Simulation summary

1. RuPtCuAl3 [Pmm2]: r²SCAN density of states within about 0.2 eV of the Fermi level 0.836 states/eV per atom, largest spin moment on one atom 0.017 μB